At the r2SCAN+rVV10 level, Co2Te (Cmcm) shows a N(E) within ~0.2 eV of EF of 0.641 states/eV per atom, a spin polarization around the Fermi energy of -26.32 % and a largest atomic spin magnetic moment of 1.869 Bohr magnetons.

According to r2SCAN, Ca2ZnSi (Fm-3m, no. 225) has a single-crystal elastic constant C44 of 41.76 GPa, a νH of 0.195, a longitudinal sound speed in the polycrystalline material of 5.429 km s⁻¹, an isotropic aggregate VS of 3.343 km s⁻¹ and a θD^el of 383.3 K.

According to PBEsol, wurtzite ZnS (P63mc, no. 186) (under +2.4% shear between [1-100] and [11-20]) has a calculated Eg^dir of 2.099 eV. In the lab, unstrained ZnS (2H, P63mc) shows a band gap of 3.91 eV (2 K, gap at Gamma).

At the SevenNet-l3i5 (machine-learned potential) level, Rh2CoPb (I4/mmm, no. 139) shows a ΔEf of 0.11 eV/atom.